DFT results

1. Si(CN₂)₂ in #224, (110) face: r2SCAN surface energy 0.99 J m⁻²
2. MnFe3Al4 in P4/mmm, no spin: r2SCAN mass per unit volume 5.90 g/cm3, atomisation energy per atom 3.96 eV per atom, DOS(E_F) 1.428 per eV per atom
3. SrH(OH) in #129: AFQMC on cohesion (against r²SCAN) AFQMC correction to the cohesive energy -0.03 eV per atom
4. SrCa₂Sb₂ in #164: HSE06 calculated minimum direct band gap 2.42 eV, calculated band gap with SOC 1.65 eV
5. SrV₂O₅ in #59: r²SCAN+U+rVV10 mass per unit volume 4.31 g/cm3, formation energy ΔE_cp relative to the most competing phases 8 meV atom⁻¹
6. Nd2Al3Si in P6/mmm: r2SCAN (remark: 4f moments left out) magnetic moment per atom 0.00 μ_B/atom
7. ZrTiTe₃ in #11: r2SCAN (remark: the magnetic order is undecided) maximum local magnetic moment 0.84 Bohr magnetons, saturation magnetization 0.00 T, magnitude of the spin polarisation P at the Fermi energy 0.00 %, FM stabilisation energy against the most favourable competing order -5 meV per magnetic atom
8. NaSrPO₄ in #169: r2SCAN mass per unit volume 3.50 g/cm3, formation energy ΔE_cp relative to the most competing phases 33 meV atom⁻¹, atomisation energy per atom 5.35 eV per atom
9. LiSr₃RuO₆ in #167: r2SCAN compression modulus 106 GPa
10. CuVAs₂S₆ in #1: DFT (HSE06) bandgap of the HSE06 calculation used as input to G0W0 1.75 eV
11. HfZrC in #74: r2SCAN E_f -0.75 eV per atom
12. ZnGa₂SiP₄ in #121: r2SCAN E_f -0.46 eV per atom
13. VFeSb in #194: OFR2 E_f 0.09 eV per atom
14. CoPO₄ in #9: r²SCAN+U+rVV10 compression modulus 20 GPa
15. FeUO₄ in #60, (111) face: r2SCAN ionization energy 5.03 eV
16. LiMgAlF₆ in #150: diffusion Monte Carlo on cohesion (with LDA's fixed nodes, against r²SCAN+rVV10) ΔE_coh (DMC − DFT) -0.05 eV per atom